First-principles data

KCrIr3P4 in P2 by r2SCAN -> theoretical band gap Eg 0.05 eV